DFT results

r²SCAN+rVV10 predicts that Ag/Ru(0001) (single adatom) (remark: this method missed its lab check on metal adatoms; the program warned about an electronic state) has an energy change on adsorbing an isolated atom on the surface (negative if bound) of -3.012 eV.

r²SCAN+rVV10 gives isolated Mo_ad on Cu(100) (biaxial tension, ε = 3%) (remark: this method missed its lab check on metal adatoms) an energy change on adsorbing an isolated atom on the surface (negative if bound) of -2.707 eV.

r²SCAN+rVV10 gives a single Ni adatom on graphene (remark: this method missed its lab check on metal adatoms) an energy change on adsorbing an isolated atom on the surface (negative if bound) of -1.187 eV.

r²SCAN+rVV10 gives an individual ruthenium atom adsorbed on W(110) with 1/4 ML of ruthenium embedded in the first atomic layer (remark: this method missed its lab check on metal adatoms; the added element's arrangement is assumed) an energy change on adsorbing an isolated atom on the surface (negative if bound) of -6.553 eV.

DFT (PBEsol) gives a single Ni adatom on Ir(111) (remark: the same calculation in r2SCAN+rVV10 missed its lab check on metal adatoms; functionals disagree on its spin) an energy change on adsorbing an isolated atom on the surface (negative if bound) of -4.622 eV.

r²SCAN+rVV10 gives a single adatom of V on a one-layer-thick MoS2 sheet (remark: this method missed its lab check on metal adatoms) an energy change on adsorbing an isolated atom on the surface (negative if bound) of -2.420 eV.

DFT (PBEsol) gives a single Ru adatom on two layers of pseudomorphic W on Ta(110) (remark: the same calculation in r2SCAN+rVV10 missed its lab check on metal adatoms; the added element's arrangement is assumed) an energy change on adsorbing an isolated atom on the surface (negative if bound) of -7.389 eV.

RPBE gives Mo/Rh(110) (single adatom) (remark: the same calculation in r2SCAN+rVV10 missed its lab check on metal adatoms; the adatom is metastable, as it's lower once it enters or rearranges the surface) an energy change on adsorbing an isolated atom on the surface (negative if bound) of -5.003 eV.

r²SCAN+rVV10 gives a Mo adatom on a pseudomorphic monolayer of Ta on Mo(110) (remark: this method missed its lab check on metal adatoms; the added element's arrangement is assumed) an energy change on adsorbing an isolated atom on the surface (negative if bound) of -4.279 eV.

r²SCAN+rVV10 gives Bi/Co(0001) (single adatom) (remark: this method missed its lab check on metal adatoms; the program warned about an electronic state) an energy change on adsorbing an isolated atom on the surface (negative if bound) of -3.625 eV.

rev-vdW-DF2 predicts that a single gallium adatom on the clean (100) surface of silicon with a p(2×2) buckled-dimer reconstruction (remark: the same calculation in r2SCAN+rVV10 missed its lab check on metal adatoms) has an energy change on adsorbing an isolated atom on the surface (negative if bound) of -2.731 eV.

rev-vdW-DF2 predicts that a single Pd adatom on bare TiN(100) (remark: the same calculation in r2SCAN+rVV10 missed its lab check on metal adatoms; the program warned about an electronic state) has an energy change on adsorbing an isolated atom on the surface (negative if bound) of -2.635 eV.